Computed values

gaseous MoF3Cl2, name: dichlorotrifluoromolybdenum; ωB97X-D3(BJ); length of the shortest bond between central Mo and ligand F 1.799 Å; longest Mo–F distance from the central atom to a ligand 1.871 Å; length of the shortest bond between central Mo and ligand Cl 2.207 Å; longest Mo–Cl distance from the central atom to a ligand 2.278 Å; chlorine–molybdenum–chlorine angle 93 °; smallest Cl–Mo–F valence angle 91 °
amorphous Si4O5N2, one Kr atom, at one cell's lowest site, centred 2.68 Å from the nearest atom of the undisturbed glass, closest contact Kr to O 2.88 Å; r2SCAN+rVV10 (remark: not checked against measurements; a learned potential made the glass); E(host + dissolved gas) − E(host) − E(free gas) 0.13 eV; zero-point correction to the dissolution energy 0.02 eV
diamond cubic silicon (Fd-3m), S<sub>Si</sub>-Te<sub>Si</sub> associate, charge +2, atom: Te with 3 Si at 2.57 Å and 1 S at 3.22 Å, part of the defect; HSE06 ΔSCF on r2SCAN geometries (remark: such values missed their lab check, which had only other elements; one k-point can split like atoms by about 0.3 eV); Te 3d core-level shift with respect to Te_Si in the +2 charge state -0.85 eV
a-InGaZnO<sub>4</sub> at a low density of 4.75 g/cm³, O atom (bonded to 1 In, 1 Ga and 1 Zn at 1.84 to 2.09 Å) (the higher in coupling of 2 such), defect-free, quenched sample 2; HSE06 on r2SCAN geometries (remark: such values missed their lab check; a learned potential made the glass); oxygen-17 quadrupolar coupling C_Q 4.66 MHz